First-principles data

Q: What does r2SCAN molecular dynamics give for the recoil ejection of SiF from the surface of Si(110), with one H on each top Si atom, then modified (H replaced by F: 7.2 per nm²) (kick along the outward normal to the group SiF as a whole, which has 3 Si-Si bonds to the surface and whose Si lies 1.33 Å below the highest atom, 1.25 nm² cell at 0 K, one trajectory after a recoil of 8.874 eV)?
A: The increase in potential energy at t = 115.29 fs is 7.34 eV and the increase in potential energy at t = 155.79 fs is 6.90 eV.

Q: What does r2SCAN molecular dynamics give for the recoil ejection of SiF3 from the surface of H-passivated Si0.5Ge0.5(100)-2×1 (one H on every dimer atom) after an uptake of 4.9 HF/nm² (SiF3 launched as a whole with 4.797 eV along the outward normal, its Si having 1 bond to surface Ge and lying 1.44 Å below the outermost atom, 1.22 nm² surface cell, T = 0 K, single trajectory) (remark: may be off, as the trajectory didn't conserve energy well)?
A: The increase in potential energy at t = 170.8 fs is 3.06 eV and the increase in potential energy at t = 227.8 fs is 3.49 eV.

Task: estimate the r2SCAN molecular dynamics result for the recoil ejection of HfF from the surface of bare a-HfO2 modified by 2:1 F-for-O replacement (2.5/nm²) (17.96 eV outward normal kick, whole HfF moiety with shared ligands, anchored by 3 Hf-O, 3 Hf-F and 1 F-Hf bonds, Hf 2.83 Å below the highest atom, 1.19 nm² cell, 0 K, 1 trajectory) (remark: may be off, as the trajectory didn't conserve energy well; a learned potential made the glass).
Answer: increase in potential energy at t = 151.44 fs 13.28 eV, increase in potential energy at t = 198.04 fs 12.57 eV, increase in potential energy at t = 262.64 fs 13.89 eV, increase in potential energy at t = 310.01 fs 13.35 eV and increase in potential energy at t = 361.48 fs 12.12 eV

Task: estimate the r2SCAN molecular dynamics result for one impact of a neutral 25 eV Kr atom on amorphous SiO2 with 4.1 Si-CH3 per nm² (incident along the normal, on a line that passes 0.98 Å from H 1.2 Å above the top and 1.54 Å from H 1.4 Å above the top, slab at 0 K, depths below the host's highest atom, negative above it) (remark: the total energy wasn't well conserved; one trajectory, not a mean; a learned potential made the glass).
Answer: increase in potential energy at t = 50.8 fs 7.54 eV, increase in potential energy at t = 64.5 fs 10.86 eV, increase in potential energy at t = 174.6 fs 9.08 eV, increase in potential energy at t = 349.4 fs 8.45 eV, increase in potential energy at t = 489.4 fs 7.33 eV and increase in potential energy at t = 668.7 fs 4.43 eV

Q: What does r2SCAN molecular dynamics give for the recoil ejection of Mo from the surface of initially adsorbate-free Mo(110) slab with S added at an areal density of 4.8 nm⁻² (θ = 0° kick along the outward normal to Mo, 7.765 eV, anchored by 10 Mo-Mo and 1 Mo-S bonds, 1.83 Å below the highest atom, 0.84 nm² cell, 0 K, single trajectory)?
A: The increase in potential energy at t = 14.6 fs is 1.05 eV, the increase in potential energy at t = 27.32 fs is 1.99 eV, the increase in potential energy at t = 44.01 fs is 2.74 eV, the increase in potential energy at t = 62.56 fs is 3.73 eV, the increase in potential energy at t = 80.07 fs is 4.66 eV and the increase in potential energy at t = 104.26 fs is 5.54 eV.